First-principles data

Formula & System & Method & Remark & Result \\
\hline
amorphous SiOCN with 11% H (modelled as Si40O40N18C10H14) & one NO molecule, at one cell's lowest site, centred 3.13 Å from the nearest atom of the undisturbed glass, closest contact N to H 2.80 Å, at rest & r²SCAN+rVV10 & the glass is a bond-switching model; the search can miss sites where the gas takes an electron or reacts & Bader charge of the molecule -0.01 e; share of the free molecule's spin that stays on it 0.97; bond length in the molecule 1.164 Å; largest displacement of an atom of the glass 0.02 Å; strain energy of the glass 0.00 eV \\
methylated silica glass (SiCOH) with three Si atoms per methyl group (simulation cell Si$_{30}$C$_{10}$O$_{55}$H$_{30}$) & one N2 molecule, at one cell's lowest site, centred 2.64 Å from the nearest atom of the undisturbed glass, closest contact N to H 2.83 Å, at rest & r²SCAN+rVV10 & the glass is a bond-switching model & Bader charge of the molecule 0.00 e; bond length in the molecule 1.112 Å; largest displacement of an atom of the glass 0.21 Å; strain energy of the glass 0.01 eV \\
organosilicate glass (SiCOH) with one methyl group to each Si (modelled as Si22C22O33H66) & one NH3 molecule, at one cell's bottleneck, centred 1.5 Å from the nearest atom of the undisturbed glass, closest contact H to H 2.00 Å, at the transition state & r²SCAN+rVV10 & the glass is a bond-switching model; one of the path's saddles is unconfirmed, so the barrier may be too low & Bader charge of the molecule 0.01 e; longest bond length in the molecule 1.021 Å; largest displacement of an atom of the glass 2.02 Å; strain energy of the glass 0.45 eV \\
a-SiOC (9 at.% C, H-free, Si$_{42}$C$_{10}$O$_{64}$ supercell) & one H2 molecule, at one cell's bottleneck, in a ring of 7 Si and 7 O atoms, centred 2.3 Å from the nearest atom of the undisturbed glass, closest contact H to O 2.21 Å, at the transition state & r²SCAN+rVV10 & the glass is a bond-switching model & Bader charge of the molecule 0.00 e; bond length in the molecule 0.741 Å; largest displacement of an atom of the glass 0.13 Å; strain energy of the glass 0.06 eV \\